Simulation summary

At the PBEsol at r2SCAN's lattice level, substitutional O adjacent to substitutional O in cubic diamond (carbon) (charge -2, C2h symmetry) shows a mean O–C bond length over 2 bonds for the other of the two O atoms in the defect of 1.367 angstrom and a mean separation of one of the defect's two oxygen atoms from 2 neighbouring carbon atoms of 1.367 angstrom.